Q: What does r²SCAN+rVV10 give for rhombohedral BaAc2O4 (R-3m)?
A: The density is 8.16 g/cc, the energy relative to the most stable decomposition products is 9 meV/atom and the cohesive energy per atom is 6.46 eV per atom.

Q: What does HSE06 give for tetragonal Na2MgSiTe4 (I-4)?
A: The volume per atom is 34.8 Å^3/atom.

Q: What does HSE06 give for Cs2RbTeF (Imma)?
A: The calculated smallest direct gap is 2.92 eV and the calculated band gap in the presence of spin-orbit coupling is 2.68 eV.

Q: What does r²SCAN+rVV10 give for orthorhombic Ba12Ga3AlTe2O24 (Amm2)?
A: The ΔEf is -2.67 eV per atom.

Q: What does r2SCAN give for triclinic Ti10O19 (P-1) (remark: the magnetic order is undecided)?
A: The site magnetic moment (max.) is 0.36 Bohr magnetons, the saturation magnetization is 0.08 T and the Fermi-level spin polarization magnitude is 94 %.

Q: What does r²SCAN+rVV10 give for monoclinic Cs2SnGeS4 (P21/c)?
A: The volume per atom is 33.6 Å^3/atom.

Q: What does r²SCAN+rVV10 give for orthorhombic Li2AgI3 (Cmc21)?
A: The magnetic moment per atom is 0.00 μB per atom.

Task: estimate the HSE06 result for Ca5La6PdGa18O6S36 (P1).
Answer: ΔEf -1.55 eV per atom

Task: estimate the an optimally tuned hybrid (PBE-based) result for monoclinic Bi3InS6 (P21/m).
Answer: tuned SR EXX fraction 17.4 % and spatial spread of the Wannier orbital on which the hybrid functional is tuned 3.53 Å²

Task: estimate the r2SCAN result for the (12-32) surface of NbV7S14 (P-3).
Answer: surface formation energy 0.42 J/m²

Task: estimate the HSE06+D3 result for orthorhombic LiAlTe2 (Pna21).
Answer: calculated band gap in the presence of spin-orbit coupling 2.78 eV and energy relative to the most stable decomposition products -44 meV/atom

Q: What does derived from a search for surface states (r²SCAN+rVV10) give for tetragonal Ag2ZnBe3Al2Te8 (P-4) (remark: may differ on a face or cut of like energy)?
A: The semi-local surface gap normalised to the bulk value, Eg,surf/Eg,bulk is 83 %.

Q: What does r2SCAN give for the rhombohedral BiBO3(3-1-21) surface (R-3) (remark: perhaps lowered by a distortion)?
A: The surface formation energy is 0.19 J/m².

Task: estimate the r2SCAN result for orthorhombic Gd(CN2)F (Pnma) (remark: the magnetic order is undecided).
Answer: site magnetic moment (max.) 6.86 Bohr magnetons, saturation magnetization 0.00 T and energy of the lowest non-ferromagnetic order relative to the ferromagnetic state -1 meV per magnetic atom

Q: What does r2SCAN give for monoclinic BaMg3Ga2Ge2O10ClF (P21)?
A: The incompressibility is 89 GPa.

Q: What does r²SCANh give for Hg2Ta2O7 (Fd-3m)?
A: The calculated VBM–CBM gap is 1.89 eV.
When it is measured, the band gap is 1.8 eV.

Task: estimate the r2SCAN result for SrFe2Ge2 (C2/m).
Answer: calculated VBM–CBM gap 0.00 eV

Task: estimate the r2SCAN result for cubic La3Sb5O12 (I-43m).
Answer: volume per atom 17.5 Å^3/atom

Q: What does PBEsol give for orthorhombic LaCoAl2 (Cmcm)?
A: The magnetic moment per atom is 0.00 μB per atom.

Q: What does r²SCAN+rVV10 give for the orthorhombic Ba2NbSi2(110) surface (Ibam)?
A: The work function φ is 1.73 eV.

Task: estimate the r²SCAN+rVV10 result for orthorhombic Bi2SiS4 (Ccce).
Answer: density 5.58 g/cc, energy relative to the most stable decomposition products 60 meV/atom and cohesive energy per atom 3.65 eV per atom

Q: What does r2SCAN give for hexagonal Ru2B (P63/mmc)?
A: The shear modulus is 160 GPa and the elastic modulus (E) is 412 GPa.

Task: estimate the r²SCAN+U result for rhombohedral KNi4O8 (R-3m).
Answer: ΔEf -0.98 eV per atom

Task: estimate the r²SCAN+rVV10 result for rhombohedral La6SiTe7 (R3).
Answer: density 6.57 g/cc and cohesive energy per atom 5.16 eV per atom

Q: What does r2SCAN give for hexagonal BaTiO3 (P63/mmc)?
A: The ΔEf is -3.39 eV per atom.
As measured, BaTiO3 (P4mm) has a formation enthalpy of -394.8 kcal/mol.

Q: What does the study of adsorption in HSE06+D4 (starting from r²SCAN's structures) give for the rhombohedral Ti2Ta5Mo2Hg2B16(0001) surface (R-3m)?
A: The energy of adsorption of oxygen from D4-corrected HSE06 is 2.41 eV.

Task: estimate the r2SCAN result for tetragonal CaY2PN4F (I4/mcm).
Answer: calculated VBM–CBM gap 2.09 eV

Task: estimate the r2SCAN result for LiAgAl2S4 (I-4).
Answer: volume per atom 20.5 Å^3/atom

Q: What does HSEsol give for tetragonal Ag15CuCd8Ge8Se32 (P-4)?
A: The ΔEf is -0.39 eV per atom.

Task: estimate the r²SCAN+rVV10 result for orthorhombic ZnSiN2 (Pna21).
Answer: ΔEf -1.02 eV per atom

Q: What does optB86b-vdW give for triclinic Ca2Dy15I16Cl31 (P1)?
A: The density is 4.33 g/cc and the energy relative to the most stable decomposition products is 66 meV/atom.

Q: What does HSE06 give for triclinic K2(NO2)(NO3) (P-1)?
A: The calculated VBM–CBM gap is 4.42 eV.